DFT (r2SCAN) predicts that Ca₂Li₃O₆Ru (C2/m, no. 12) has an electron mass (along b) of 12 m_e, an electron mass (at 13° from the normal to the bc plane) of 17 m_e and an electron mass (at 13° from c) of 42 m_e. DFT (r2SCAN) predicts that Fe2VS4 (Cm) has an electron mass (along b) of 0.56 m_e, an electron mass (at 10° from the normal to the bc plane) of 11 m_e and an electron mass (at 10° from c) of 15 m_e. r2SCAN+rVV10 predicts that Au₂Cs₂Se₄Th (C2/m, no. 12) has an electron mass (along b) of 0.48 m_e, an electron mass (at 19° from c) of 0.50 m_e and an electron mass (at 19° from the normal to the bc plane) of 1.3 m_e. DFT (r2SCAN) gives Cs₄F₆Sr (R3̄c, no. 167) an electron mass (in the ab plane) of 0.51 m_e and an electron mass (along c) of 0.55 m_e. r2SCAN+rVV10 predicts that C₁₁H₁₄O₄ (P2₁, no. 4) has an electron mass (along a) of 3.7 m_e and an electron mass (along b) of 9.7 m_e. r2SCAN+rVV10 predicts that CrCs₂CuS₄ (C2/c, no. 15) has an electron mass (along b) of 7.4 m_e and an electron mass (at 3° from a) of 12 m_e. r2SCAN+rVV10 gives C₈H₁₀N₄ (P2₁/c, no. 14) an electron mass (along [101]) of 1.3 m_e, an electron mass (at 20° from a) of 4.0 m_e and an electron mass (along b) of 11 m_e. r2SCAN+rVV10 predicts that Ba₂BePaS₅ (P2₁, no. 4) has an electron mass (along b) of 0.56 m_e, an electron mass (along a) of 0.73 m_e and an electron mass (normal to the ab plane) of 1.3 m_e. r2SCAN+U+rVV10 gives KSrCoCl5 (C2/c) an electron mass (along b) of 11 m_e, an electron mass (at 16° from [101]) of 17 m_e and an electron mass (at 10° from [10−1]) of 32 m_e. DFT (r2SCAN) predicts that Ba3PbZr2O9 (P-3m1) has an electron mass (in the ab plane) of 0.74 m_e and an electron mass (along c) of 0.77 m_e. r2SCAN+rVV10 gives CeS₆Tl₃Y₂ (C2/m, no. 12) an electron mass (at 14° from the normal to the ab plane) of 2.0 m_e, an electron mass (at 14° from a) of 3.4 m_e and an electron mass (along b) of 6.1 m_e. DFT (r2SCAN) predicts that Bi₃Mg₂Ni₃V (Cc, no. 9) has an electron mass (at 8° from [10−1]) of 2.4 m_e, an electron mass (at 7° from [101]) of 3.7 m_e and an electron mass (along b) of 4.0 m_e.